DFT-PBEsol predicts that LuScSi2O7 (C2) (+5.4% shear strain between [010] and [001]) has a ⟨d_NN⟩ of 1.722 Å, a minimum first-shell distance around Si of 1.632 Å and a distance from silicon to the furthest atom in its first coordination sphere of 1.645 Å.

DFT-PBEsol gives a sheet of Nb2ReS6 a ⟨d_NN⟩ of 2.407 Å, a z_max − z_min of the atomic positions of 3.139 Å, an a of 3.236 Å, a cell parameter along the b axis of 16.75 Å and an average Nb-site bond length (6 nearest neighbors) of 2.445 Å.

DFT-PBEsol gives PtNiCo2 (P4mm, No. 99) (lattice parameters set to PtNiSi2 values) a ⟨d_NN⟩ of 2.386 Å and an average Co-site bond length (10 nearest neighbors) of 2.565 Å.

DFT-PBE gives NiAs-type CrTe (shear strain of +1.5% between the [11-20] and [0001] directions) a ⟨d_NN⟩ of 2.829 Å, a minimum first-shell distance around Cr of 2.829 Å and a distance from chromium to the furthest atom in its first coordination sphere of 3.131 Å.